{"formula": "cesium metaniobate (CsNbO3)", "sg": "P4mm", "xc": "PBEsol", "heat of formation [eV/atom]": -2.56}